DFT results

α-cristobalite SiO2(101) surface with 4.9 single silanols/nm², etch step (*NH)2(*O)SiF + HF(g) + NH3(g) → (*NH)2SiF2 + *OH + NH3(g) (HF breaking the Si-O back bond, with NH3 as the proton's relay; NH in place of two of the site's O neighbours), 1.63 nm² surface cell / r2SCAN+rVV10 (remark: a proton is already shared or passed in the adsorbed state) / ZPE contribution to E_coads of both molecules before reaction 0.26 eV